Compound	Symmetry	System	Functional	Remark	Result
CrOCl	Pmmn	-	the RPA on parting layers (on PBEsol's orbitals, with r²SCAN+rVV10's spacing and relaxation)	-	E_exf (RPA) 12.1 meV/Å^2
Ba2SiO4	Pnma	(001) surface	r²SCAN	-	specific surface energy 0.7 J m⁻²
GaOF	#31	-	r²SCAN	-	self-trapped hole (STH) binding energy 0.81 eV; STH level depth 2.27 eV
PaPt3	#194	(10-12) surface plane	r²SCAN	-	E_vac − E_F 4.6 eV
KYSiS4	#4	-	r²SCAN	-	cell volume per atom 25 Å^3/atom
Li2CdSn2	#141	-	r²SCAN+rVV10	-	calculated density 5.41 g/cm^3; energy relative to competing phases 4 meV/atom; E_coh per atom 2.59 eV atom⁻¹; total DOS at the Fermi energy 0.10 per eV per atom
Zn4TeSe3	#25	-	r²SCAN+rVV10	-	net magnetic moment μ 0.0 μB/atom
La2Ni2Cd	#65	-	r²SCAN+rVV10	-	shear elastic modulus 22 GPa; elastic modulus 59 GPa
Ba4Y2O7	#14	-	HSE	-	calculated E_g^dir 4.54 eV
Zr4CuSi	#124	(100) surface plane	r²SCAN	-	E_ads(F) from r2SCAN -2.778 eV
Ag2MgSiS4	#7	-	the study of doping limits (r²SCAN, against HSE06's band edges)	-	Fermi-level limit for hole doping, measured upward from the top of the valence band 0.50 eV; n-type Fermi-level pinning position below the conduction band edge 1.52 eV; max(n-type doping limit below CBM, p-type doping limit above VBM) 1.52 eV
pyrochlore Gd2Mn2O7	-	-	r²SCAN	-	net magnetic moment μ 1.8 μB/atom
Sc4CoZn3	#123	-	r²SCAN	-	calculated band-gap energy 0.0 eV
Ca4MgFe8O17	P1	(10-1) surface	r²SCAN+U+rVV10	may be polar	specific surface energy 1.3 J m⁻²
Sc3Se4	#139	-	r²SCAN	-	particle elongation (Gibbs–Wulff construction) 1.42; flatness of the equilibrium crystal habit 1; relative area of the most exposed facet family in the Wulff construction 71 %; weighted surface energy γ̄ (Wulff shape) 0.475 J m⁻²; 5 nm particle formation energy -1.811 eV atom⁻¹; ECS sphericity 0.80
TaFeSi	#62	-	r²SCAN	-	shear elastic modulus 114 GPa; elastic modulus 286 GPa